Simulation summary

Li3CoF5 [P3, no. 143] was studied in r2SCAN+U, where its volumetric mass density equals 3.46 g/cm3 and its signed distance to the hull of all other phases (positive above) equals 20 meV per atom.

Within r²SCAN, MgRh3SiB [P-62m] is found to have a shear modulus G of 87.8 GPa and a tensile modulus of 231 GPa.

LaAcO2Te [I4mm, no. 107] was studied in r²SCAN, where its effective hole mass mh* along the direction of largest mass equals 2.61 m0, its separation ΔE between the top valence band and the next lower band at the hole band edge equals 1.00 eV, its minimum energy separation to the next conduction band for states near the CBM equals 0.24 eV, its minimum energy spacing between the highest and second-highest valence bands near the band edge equals 0.00 eV, its energy separation between the CBM and the opposite-spin conduction band edge equals 0.00 eV and its splitting between the spin-up and spin-down valence band maxima equals 0.00 eV.

LiTaPt2 [I4/mmm, no. 139] was studied in r²SCAN, where its formation energy equals -0.70 eV/atom.

Within r²SCAN, Na5AsS4F2 [Amm2, no. 38] is found to have a maximum electromechanical coupling coefficient k_t² of 4.6 %, a piezoelectric charge coefficient d33 along the direction of its maximum of 14.1 pC/N, a largest e33 over all crystal orientations of 0.36 C/m2, a largest thin-film transverse piezoelectric coefficient e31,f of 0.55 C/m2, a highest longitudinal piezoelectric g constant of 189.3 mV m/N and a largest ratio of the squared effective piezoelectric coefficient e31,f to the absolute permittivity of 4.5 GPa.

orthorhombic Li3CrF6 was studied in PBE0, where its theoretical minimum direct band gap equals 6.91 eV and its volumetric mass density equals 3.08 g/cm3.

Within r²SCAN, LiNbOF4 [C2, no. 5] is found to have a magnetization M of 0.00 μB per atom.

Within r²SCAN, MgTaN2 [I4_1/amd, no. 141] is found to have a magnetization M of 0.00 μB per atom.

Within vdW-DF3-opt2, geikielite (MgTiO3) is found to have a volumetric mass density of 3.88 g/cm3 and a signed distance to the hull of all other phases (positive above) of -25 meV per atom. As measured, it has a density of 3.84 g/cm³ (rhombohedral).

CaSn [Cmcm] was studied in r²SCAN, where its bulk resistivity at room temperature equals 39.3 uOhm cm.

Within r²SCAN, ordered Na0.5Li0.5BeF3 [Pbca, no. 61] is found to have a theoretical band gap Eg of 8.68 eV.

Sn2SeBr2 [C2/m] was studied in r2SCAN+rVV10, where its magnetization M equals 0.00 μB per atom.

Na4SnSb3 [Pmm2, no. 25] was studied in r2SCAN+rVV10, where its smallest eigenvalue of the plasma frequency tensor equals 1.88 eV, its solar absorptance of a flat surface equals 42 %, its plasmonic quality factor −ε1/ε2 at 633 nm equals 0.76 and its R(633 nm) equals 55 %.

Within r²SCAN, NaMg2InS4 [Cmmm, no. 65] is found to have an effective hole mass mh* along the direction of largest mass of 1.90 m0, a separation ΔE between the top valence band and the next lower band at the hole band edge of 0.46 eV, a minimum direct CB1–CB2 splitting near the CBM of 0.74 eV, a minimum energy spacing between the highest and second-highest valence bands near the band edge of 0.04 eV, an energy separation between the CBM and the opposite-spin conduction band edge of 0.00 eV and a splitting between the spin-up and spin-down valence band maxima of 0.00 eV.

Within r²SCAN, TlCuSn4Te5 [I-4, no. 82] is found to have a cell volume per atom of 31.6 Å3/atom.

Within r²SCAN, LiScF4 [I4_1/a, no. 88] is found to have a high-frequency dielectric constant ε∞ (r2SCAN) of 2.44.

Ag2GaS2Cl [Cmc21] was studied in r2SCAN+rVV10, where its cell volume per atom equals 21.8 Å3/atom.

Within r2SCAN+D4, Ti2Te3 [R3m, no. 160] is found to have a volumetric mass density of 6.01 g/cm3 and an electronic DOS g(EF) of 0.373 per eV per atom.

Ir2BeAl [Fm-3m, no. 225] was studied in r²SCAN, where its bulk resistivity at room temperature equals 2.4 uOhm cm.

Within rev-vdW-DF2, In2PH4I3 [P3m1, no. 156] is found to have a formation energy of -0.21 eV/atom.

Within r2SCAN, of the electrons alone, at long wavelengths, KAs4O6Br [P6/mmm] is found to have a refractive index anisotropy (Δn) of 0.332 and a refractive index (RI) of 1.937.

Within r²SCAN, AgIn3 [Pm-3m, no. 221] is found to have a magnetization M of 0.00 μB per atom.

NaAu4Hg [F-43m, no. 216] (wavelength: 633, thickness: 10) was studied in r²SCAN, where its chroma in the L*a*b* color space equals 4, its solar absorptance of a flat surface equals 41 %, its luminous transmittance in daylight (10 nm film) equals 23 %, its width of the photon-energy interval showing hyperbolic behaviour equals 0.00 eV and its reflectance difference between polarizations at 633 nm equals 0 points.

Within HSE06, Bi(C2O4)(OH) [Pnma, no. 62] is found to have a formation energy of -1.17 eV/atom.